rhombohedral K$_3$Tl$_3$CdF$_8$ (space group R$\bar{3}$m, No. 166) was studied in r2SCAN meta-GGA, where its E$_{form}$ equals -2.40 eV atom⁻¹. Within r2SCAN+rVV10, LaTe (space group P63/mmc) is found to have an E$_{form}$ of -1.80 eV atom⁻¹. In the lab, LaTe (Fm-3m) shows a formation enthalpy of -279.2 kJ/mol (298 K, Knudsen effusion mass spectrometry). Within r2SCAN meta-GGA, Hf3Pd12Au (space group P4/mmm) is found to have an E$_{form}$ of -0.71 eV atom⁻¹. triclinic BaLa$_2$(TeO$_6$)(O$_2$) (space group P$\bar{1}$, No. 2) was studied in r2SCAN meta-GGA, where its E$_{form}$ equals -2.50 eV atom⁻¹.